Computed values

1. isolated Cu adatom on Cu(100) with 0.25 ML of Si substituted into the surface layer: transition-state theory on PBEsol with r2SCAN+rVV10's prefactor (remark: not checked against measurements; the added element's arrangement is assumed; the prefactor is assumed, and may be tenfold off) per-path rate constant for adatom exchange with a surface atom at 25 °C 2.2e+07 s⁻¹, per-path rate constant for adatom exchange with a surface atom at 100 °C 2.5e+08 s⁻¹, per-path rate constant for adatom exchange with a surface atom at 250 °C 4.2e+09 s⁻¹, per-path rate constant for adatom exchange with a surface atom at 400 °C 2e+10 s⁻¹